Calculated properties

When a sheet of PbBr2 is calculated with HSE06@PBE, the valence band maximum below the vacuum level is 7.56 eV.
When the (100) facet of Ge3Sn in Pmn21, no. 31 (6.3 Å film, hydrogen-capped) is calculated with LDA, the theoretical band gap E_g is 1.72 eV.
When the neutral indium vacancy (next to 3 P and 1 Sb) in Al3In3P2Sb4 in P3m1, no. 156 (36-atom cell) is calculated with LDA (remark: doubtful), the total magnetic moment per cell is 0.347 μB and the maximum local spin moment is 0.071 μB.
When the neutral aluminum vacancy in AlSe in C2/m, no. 12 (36-atom cell, Se-rich) is calculated with r2SCAN+D3(BJ), the formation enthalpy is 1.21 eV.
We ran MACE-MPA-0 (machine-learned potential) on the neutral oxygen vacancy (site 1 of 2) in O2Si in P6322, no. 182 (36-atom cell, O-rich) and found that its formation enthalpy is 5.69 eV.
We ran PBEsol on the (11-20) facet of CIn2O in P-6m2, no. 187 (7.7 Å film) and found that its WF is 4.76 eV.
When a neutral boron antisite on the phosphorus site in B2NP in R3m, no. 160 (52-atom cell) is calculated with LDA (remark: doubtful), the total magnetic moment per cell is 0.103 μB and the maximum local spin moment is 0.024 μB.
We ran PBEsol on SiTi in Cmmm, no. 65 and found that its D(E) averaged from about 0.2 eV below to about 0.2 eV above E_F is 0.598 states/eV per atom.
We ran LDA on an atomically thin sheet of 1T-HfS2 in P-3m1, no. 164 (1 layer) and found that its valence band maximum below the vacuum level is 6.30 eV.
We ran PET-MAD-S 1.6 (machine-learned potential) on the (11-20) surface of PtAs in P63/mmc (5.8 Å film) and found that its surface energy is 0.80 J/m2.
We ran SevenNet-0 (machine-learned potential) on the (010) facet of AlCu2InO4 in C2/m, no. 12 (4.6 Å film) and found that its surface energy is 0.83 J/m2.
We ran LDA on the neutral selenium self-interstitial in HfS3SeZr in P3m1, no. 156 (24-atom cell) and found that its theoretical largest spacing between adjacent energy levels near the Fermi level is 0.405 eV and its theoretical highest occupied to lowest unoccupied eigenvalue gap is 0.405 eV.